DFT results

1. free-standing (-111) slab of monoclinic (P21/c) HfO2 with 6 cation layers, with 2 H2O taken up on each face, doped with 1 La for Hf and 1 interstitial H per 44 Å² cell, dopants in the outermost cation layer: r²SCAN on r²SCAN+rVV10 geometries (remark: the same calculation in r2SCAN+rVV10 missed its lab check) ΔE_seg referenced to the film's central layers (negative if exothermic) -1.746 eV per La
2. free-standing (-111) slab of monoclinic (P21/c) ZrO2 with 6 cation layers, with 2 H2O taken up on each face, doped with 1 La for Zr and 1 interstitial H per 44 Å² cell, dopants in the second cation layer: PBEsol on r²SCAN+rVV10 geometries (remark: the same calculation in r2SCAN+rVV10 missed its lab check) ΔE_seg referenced to the film's central layers (negative if exothermic) -0.157 eV per La
3. a free-standing (111) film of 6 cation layers cut from polar orthorhombic (Pca21) Hf0.5Zr0.5O2, polar axis c, Hf and Zr in alternate planes, with 1 × (OH⁻ added on the positive face and H⁺ added on the negative face), doped with 2 La for Hf and 1 O vacancy per 45 Å² cell, dopants in the outermost cation layer at the polarization's positive face: one-shot HSE06 on r²SCAN+rVV10 orbitals and geometries (remark: the same calculation in r2SCAN+rVV10 missed its lab check; the doped film is only metastable with the dopants in the middle) ΔE_seg referenced to the film's central layers (negative if exothermic) -1.348 eV per La